Computed values

Formula  Symmetry  Case  Theory  Remark  Result
amorphous gallium-zinc oxide (1:1 Ga:Zn)  -  O atom (bonded to 2 Ga and 1 Zn at 1.83 to 1.99 Å), sample 5, generated by quenching, no defect introduced  HSE06 on r²SCAN geometries  such values missed their lab check; a learned potential made the glass  ¹⁷O C_Q 4.85 MHz
gaseous ScCl2(NHtBu)  -  name: (tert-butylamido)dichloroscandium  binary-encounter-Bethe (BEB) theory on G0W0 levels//ωB97X-D3(BJ)  not checked against measurements  σ$_{ion}$ (total, electron impact, 10 eV) 0.0679 Å²; σ$_{ion}$ (total, electron impact, 12 eV) 0.559 Å²; σ$_{ion}$ (total, electron impact, 15 eV) 3.56 Å²; σ$_{ion}$ (total, electron impact, 20 eV) 9.32 Å²; σ$_{ion}$ (total, electron impact, 30 eV) 17.2 Å²; σ$_{ion}$ (total, electron impact, 50 eV) 23.3 Å²
homogeneous gas-phase protolytic reaction between W(CH$_{3}$O)Cl$_{5}$ and CH$_{3}$OH producing W(CH$_{3}$O)$_{2}$Cl$_{4}$ and HCl  -  -  ωB97X-D3(BJ)  -  length of the newly formed W–O bond in the first product 1.82 angstrom; W-O Mayer BO (bond formed, product 1) 1.29; Hirshfeld partial charge on the W atom of the first product 0.67 e; length of the new hydrogen–chlorine bond in the second reaction product 1.28 angstrom; H–Cl Mayer bond order in the second product (new bond) 0.99
cluster of 3 Ru atoms on α-cristobalite SiO$_{2}$(101) with 4.9 surface Cl per nm²  -  most stable cluster geometry obtained, surface reaction not included  r²SCAN+rVV10  this method missed its lab check; rests on an intact structure that is metastable against reacting with the surface  excess energy per atom relative to the bulk metal 4.12 eV; cohesive energy per atom of the adsorbed cluster, including its bonding to the surface, vs. free atoms (positive = bound) 2.55 eV
cubic TaC (tantalum(IV) carbide)  Fm$\bar{3}$m  yttrium diffusion by exchange with a vacancy, Ta-site species + V_Ta pair, chemical-potential range cut off by elemental precipitation or spontaneous vacancies, stability against other compounds not imposed  RPBE on r²SCAN geometries  the same calculation in r2SCAN missed its lab check; diffusion in real samples may be far faster  E$_{a}$ for diffusion, equilibrium c$_{v}$, Ta-rich 7.72 eV; E$_{a}$ for diffusion, equilibrium c$_{v}$, C-rich 7.31 eV
pristine ($\bar{1}$11) facet of monoclinic-phase HfO$_{2}$  -  ordered monolayer of the carboxylic acid C7HF5O2 (R-COOH → RCOO* + H*, R = pentafluorophenyl, H* on a surface anion), grafting density 3.44 molecules/nm², 3 per simulation cell  optB88-vdW on rev-vdW-DF2 geometries  not checked against measurements  monolayer formation energy per molecule from the uncoated substrate and the vapor (negative values favorable) -3.07 eV
short-circuited Ru(0001)/Hf$_{0.5}$Zr$_{0.5}$O$_{2}$(111)/Ru(0001) capacitor with a polar Pca2_1 film  -  6 cation planes thick, ordered alloy, hcp Ru strained to fit the film, abrupt single-domain model, polarization counted from cubic fluorite, with Al in place of the metal of the electrode's first plane at its top interface  PBEsol on r²SCAN+rVV10 geometries  not checked against measurements  interface-averaged electron Schottky barrier in the up-polarized state minus that in the down-polarized state -0.03 eV; up-polarity energy with respect to down polarity 0.27 J m⁻²
cubic HfC (hafnium(IV) carbide)  Fm$\bar{3}$m  Ru impurity, chemical potentials bounded by the elemental phases or spontaneous vacancy formation, competing compounds not considered  r2SCAN meta-GGA  not checked against measurements  activation energy for interstitial diffusion at equilibrium under Hf-rich conditions, referenced to the most stable site 6.04 eV; activation energy for interstitial diffusion at equilibrium under C-rich conditions, referenced to the most stable site 7.49 eV
the intermediate in the aqueous oxidation of the Si-H bond of Si-H on the dimer of a nine-atom cage cut from Si(100) and capped with H (a cluster model of silicon) by ClO⁻  -  3 further explicit waters, etchant at 1 mol/L, multistep oxidation; at this point: adduct  ωB97M-V/SMD//B3LYP-D4  -  WBI(Si–H_leaving) 0.89; IAO atomic charge at the Si centre 0.34 e; q$_{IAO}$(leaving H) -0.14 e; Wiberg bond index (WBI) for the new Si-O bond 0.34
4H-carborundum  P6$_{3}$mc  pair made of beryllium at the silicon position and scandium at the silicon position, 4H polytype, charge 0, spin 1/2, on the quasi-cubic site of Si and the quasi-cubic site of Si, about C1 symmetry, nucleus: C with 1 C at 1.50 Å, 2 Si at 1.90 to 1.91 Å and 1 Be at 1.91 Å, with the most spin  r²SCAN on HSE06 geometries  -  spin density integrated over the atom's Voronoi cell 0.244 electrons
amorphous indium-gallium oxide (1:5 In:Ga)  -  In atom (bonded to 6 O; 3.76 Å from the defect) at an O vacancy holding one H (charge +1; as H on metal; the missing O was bonded to 3 Ga; nearest metals Ga at 1.9 Å, Ga at 2.1 Å, Ga at 2.4 Å, Ga at 3.4 Å and Ga at 3.6 Å)  HSE06 on r²SCAN geometries  such values missed their lab check, which had only other elements; a learned potential made the glass; includes a lasting rearrangement of the glass  indium-115 quadrupolar coupling C_Q -140 MHz
N$_{2}$H$_{4}$ adsorbate on a clean wurtzite ZnO(10$\bar{1}$0) slab  -  non-dissociative adsorption, θ = 0.75 nm⁻²  r²SCAN+rVV10  -  surface preparation energy (distortion to the adsorption geometry) 0.57 eV; adsorbate preparation energy 0.43 eV; interaction energy (E$_{int}$) of the distorted fragments, adsorbate and surface -2.99 eV; nonlocal dispersion component of E$_{ads}$ -0.23 eV; change in zero-point energy upon adsorption 0.10 eV; highest-frequency harmonic mode of the adsorbate 3531 1/cm
AsH$_{3}$/InP(110) adsorption system with a bare substrate  -  non-dissociative adsorption, θ = 0.68 nm⁻²  r²SCAN+rVV10  -  surface preparation energy (distortion to the adsorption geometry) 0.06 eV; adsorbate preparation energy 0.07 eV; interaction energy (E$_{int}$) of the distorted fragments, adsorbate and surface -0.78 eV; nonlocal dispersion component of E$_{ads}$ -0.17 eV; change in zero-point energy upon adsorption 0.05 eV; highest-frequency harmonic mode of the adsorbate 2267 1/cm
amorphous gallium-zinc oxide (5:1 Ga:Zn)  -  O atom (bonded to 3 Ga; 3.29 Å from the defect) at an O vacancy holding one H (charge +1; as H on metal; the missing O was bonded to 3 Ga; nearest metals Ga at 1.6 Å, Ga at 1.9 Å, Ga at 2.3 Å, Ga at 3.2 Å and Ga at 3.6 Å)  HSE06 on r²SCAN geometries  such values missed their lab check; a learned potential made the glass; includes a lasting rearrangement of the glass  ¹⁷O C_Q 5.49 MHz
gas-phase protolysis Ti(N(CH3)2)3Cp + N2H4 → Ti(N(CH3)2)2(NH2NH)Cp + HN(CH3)2  -  -  PW6B95-D3(BJ)//ωB97X-D3(BJ)  the same calculation in ωB97M-V missed its lab check on activation energies  enthalpy of activation at 298 K (singlet pathway, from separated reactants) 62.7 kJ/mol
orthorhombic Pmc2₁ MgZnO$_{2}$ with H at 2.6×10²¹ cm⁻³ on 6.25% of O sites  -  ordered alloy, periodic array of neutral dopants, site beside 2 Mg and 2 Zn, at the undoped r2SCAN lattice, site symmetry m, no spin-orbit coupling  r2SCAN meta-GGA  not checked against measurements; another form is close in energy, and other methods may prefer it  doped-to-undoped band velocity ratio at the Fermi surface, corrected for supercell band folding 0.84; spectral weight of the unfolded band at the Fermi surface 78 %; relative H weight in the band's Fermi-surface states 1.4 %; band weight on replaced host atom (undoped, at FS) 3.6 %
thermal ALD of Mo on Mo(110) from Mo(CH2CHCHCH2)3, then H2O  -  doses: 10 Pa for 2 s then 100 Pa for 10 s, with 5 s purges  a mean-field microkinetic model on rev-vdW-DF2 (worse than guessing on published processes)  this model missed its lab check; the precursor already loosens a ligand as it lands; the model has no sink for the precursor's carbon, so any that stays limits growth; saturation is unsure, as dense layers rebuild the surface; no growth of Mo, with solid C favoured; that may be false, as this functional puts deposition too far uphill  net Mo loading per cycle at T = 300 °C 0.022 atoms/nm²
the reaction H2* + Cl* → HCl* + H* on Si-terminated TaSi2(10-12) precovered with 9.2 Cl per nm²  -  1.53 nm² cell  optB88-vdW//rev-vdW-DF2  the same calculation in rev-vdW-DF2 missed its lab check on clean surfaces' barriers; the layer has a lower arrangement that the search missed; the surface itself rearranges; may include a further rebuilding of the surface; the layer is metastable  E$_{TS}$(covered) − E$_{TS}$(clean), both relative to the gas phase 1.31 eV
MoSi2  P6222  C40 structure  r2SCAN meta-GGA  treated as a metal, though r2SCAN gives it a small gap  a-axis lattice constant 4.584 angstrom; c 6.577 angstrom
cubic Cu (copper)  Fm$\bar{3}$m  atomic boron adsorbed on the (100) surface, unreconstructed vicinal (9 $\bar{1}$ 1) surface, steps along [011], 11.4 Å terraces, one B per 7.6 Å of step, B at the step bonded to 2 step-edge Cu, 2 terrace Cu and 1 subsurface Cu  DFT (PBEsol)  not checked against measurements  ΔE vs. lowest-energy terrace site 0.08 eV
H$_{2}$ on NH-precovered Ru(0001) (9.8 NH/nm²)  -  A = 1.02 nm²  optB88-vdW//rev-vdW-DF2  the same calculation in rev-vdW-DF2 missed its lab check on clean surfaces  adsorption energy ΔE$_{ads}$ (exothermic negative) -0.12 eV
interstitial H at the (10-12) twin boundary in WC-type TaN  -  most stable interstitial site, one solute atom per 0.69 nm²  r2SCAN meta-GGA  not checked against measurements  segregation energy relative to an interstitial site in bulk TaN (negative = favourable) -1.31 eV
Ni(tmeda)Cl$_{2}$* + Si* → Ni(tmeda)Cl* + SiCl* over Ni(111)  -  tmeda: tetramethylethylenediamine  rev-vdW-DF2  this method puts whole depositions too far uphill  ΔE$_{r}$ (each adsorbed species calculated separately) -1.14 eV
beta-Ga2O3  C2/m  Bi on Ga's site, on the Ga site with 6 O neighbours at a mean 2.00 Å, net spin 1 μB at charge +1 and 0 μB at charge 0  DD-r²SCAN  the host also self-traps holes; such values missed their lab check  luminescence band width at 0 K for capture of a hole by the defect with charge 0 0.53 eV